{"compound": "aqueous Al-Sb scission with HF as the etching species (Al(OH)2(H2O)-SbH2 cluster for AlSb)", "system": "1 M etchant, 3 more waters treated explicitly, bond from the metal to the incoming group forms first", "method": "LC-ωPBE-D3(BJ)/SMD//B3LYP-D4", "remark": "this method missed its lab check; the metal has fewer neighbors than in many solids, so may react far more easily than its film; the metal may hold too few waters; ωB97M-V's barriers on metals are below measured ones", "effective activation Gibbs energy at 25 °C (maximum rise above the lowest preceding minimum, reactants included) [kJ/mol]": 35.2, "log10 k (Eyring, per bond, k in s⁻¹, 25 °C, 1 M etchant)": 6.6}
{"compound": "(110) surface of molybdenum with a 2×1 superstructure of oxygen in threefold hollows at half-monolayer coverage", "system": "surface Mo atom (bonded to O and 10 Mo, and to C of the adsorbate; 0.9 Å below the adsorbate-free surface's top heavy atom) beside intact adsorbed AlMe3, at a coverage of 0.89/nm²", "method": "r²SCAN+rVV10", "remark": "at best metastable, as a reacted form is lower", "d_Mo-O [Å]": 2.14, "shortest Mo–Mo bond length [Å]": 2.61, "upper end of the Mo–Mo bond-length range [Å]": 3.30, "d(Mo–C_ads) [Å]": 2.33}